Computed values

Calculations on Cs3Ce3SnSe8 in #166 with r2SCAN+rVV10 yield an avg. Bader vol. (Cs) of 38.7 Å^3, an avg. Bader vol. (Ce) of 21.0 Å^3, an avg. Bader vol. (Sn) of 19.8 Å^3 and an avg. Bader vol. (Se) of 38.8 Å^3.